First-principles data

We ran transition-state theory on RPBE//r²SCAN+rVV10 on the reaction SiCl2(g) + H* → SiHCl2* (insertion in a surface bond) at a surface Ge atom on H-covered Ge(111) (1.25 nm² cell) (remark: not checked against measurements) and found that its log10 of the rate of crossing the barrier in s⁻¹ (from the gas at 1 Torr, per free site, 300 °C) is -4.7, its log10 of the rate of crossing the barrier in s⁻¹ (from the gas at 1 Torr, per free site, 400 °C) is -3.7 and its log10 of the rate of crossing the barrier in s⁻¹ (from the gas at 1 Torr, per free site, 500 °C) is -3.0.
When the etch step F2(g) → 2 F (together on a further Si), with the surface's Si-Si and Si-H parted, and Si-H formed (the first reaction of F2 near the Si-Si dimer bond of (*Si)2(*SiH)SiF) on mono-H-terminated Si(100)-(2×1) (one H bonded to each dimer atom) (1.18 nm² cell) is calculated with transition-state theory on rev-vdW-DF2//r²SCAN+rVV10 (remark: r2SCAN+rVV10 missed its lab check on barriers; another bond may react more easily; the saddle may be that of another motion), the log10 of the rate of crossing the barrier in s⁻¹ (from the gas at 1 Torr, per free site, 250 °C) is 4.6 and the log10 of the rate of crossing the barrier in s⁻¹ (from the gas at 1 Torr, per free site, 600 °C) is 4.4.
When the etch step (*O)3SiF + H2O(g) → (*O)2SiF(OH) + *OH (H2O breaking the Si-O back bond; biaxially strained by -4%) on α-cristobalite SiO<sub>2</sub>(101) slab terminated by 4.9 single Si–OH groups per nm² of surface (1.50 nm² cell) is calculated with transition-state theory on RPBE//r²SCAN+rVV10 (remark: r2SCAN+rVV10 missed its lab check on barriers), the log10 of the rate of crossing the barrier in s⁻¹ (from the gas at 1 Torr, per free site, 25 °C) is -26.6, the log10 of the rate of crossing the barrier in s⁻¹ (from the gas at 1 Torr, per free site, 250 °C) is -14.4, the log10 of the rate of crossing the barrier in s⁻¹ (from the gas at 1 Torr, per free site, 600 °C) is -7.8, the log10 of the rate constant of crossing the barrier in s⁻¹ (from the adsorbed state, 25 °C) is -21.3, the log10 of the rate constant of crossing the barrier in s⁻¹ (from the adsorbed state, 250 °C) is -7.1 and the log10 of the rate constant of crossing the barrier in s⁻¹ (from the adsorbed state, 600 °C) is 0.5.